Calculations on Zr2TiSb (No. 123) with SCAN+rVV10 yield a density of states within about 0.2 eV of the Fermi level of 1.037 states/eV per atom and a mean Fermi velocity of 3.379 10⁵ m/s.
Calculations on Ni7Al (No. 139) (+1.5% biaxial strain in the (100) plane) with MS-B86bl yield a density of states within about 0.2 eV of the Fermi level of 0.935 states/eV per atom, a spin polarisation near the Fermi level of -54.46 % and a largest spin moment on one atom of 0.689 μB.
Calculations on ZrSn2Te6 (No. 162) with rVV10 yield a density of states within about 0.2 eV of the Fermi level of 0.944 states/eV per atom, an elastic constant C11 of 52.86 GPa, an elastic constant C12 of 30.25 GPa, an elastic constant C13 of 29.66 GPa, an elastic constant C33 of 44.20 GPa and an elastic constant C44 of 0.10 GPa.
With TASK, we obtain for CoCu5 (No. 123) a density of states within about 0.2 eV of the Fermi level of 0.403 states/eV per atom, a spin polarisation near the Fermi level of -41.16 % and a largest spin moment on one atom of 2.003 μB.
With r2SCAN-L, we obtain for SnHg4S2Te3 (No. 8) a density of states within about 0.2 eV of the Fermi level of 0.148 states/eV per atom.
With PBEsol+SOC, we obtain for Cd2Cu2SiGe (No. 187) a density of states within about 0.2 eV of the Fermi level of 0.386 states/eV per atom.
Calculations on Au3ZnGa2 (No. 123) (on the lattice of Ir3ZnGa2) with vdW-DF yield a density of states within about 0.2 eV of the Fermi level of 0.201 states/eV per atom.
With optB88-vdW, we obtain for Ti3Pt (P63/mmc) a density of states within about 0.2 eV of the Fermi level of 1.337 states/eV per atom.
With r2SCAN+rVV10, we obtain for CuAu2Zn3 (P4/mmm) a density of states within about 0.2 eV of the Fermi level of 0.226 states/eV per atom.
With DFT-HSE06, we obtain for Ti2ZrVGe2 (No. 115) a density of states within about 0.2 eV of the Fermi level of 0.601 states/eV per atom.
With N12-SX, we obtain for V7Rh (Im-3m) a density of states within about 0.2 eV of the Fermi level of 0.844 states/eV per atom.
With DFT (LDA), we obtain for WMo3N4 (P-3m1) a density of states within about 0.2 eV of the Fermi level of 0.357 states/eV per atom.